Computed values

LiTlS [#156] by r2SCAN meta-GGA -> directional harmonic mean hole mass ⟨1/m<sub>h</sub>*⟩⁻¹ 0.517 m_0
CaHfSi<sub>2</sub>O<sub>7</sub> [#5] by GGA-PBEsol (remark: doubtful) -> directional harmonic mean hole mass ⟨1/m<sub>h</sub>*⟩⁻¹ 2.461 m_0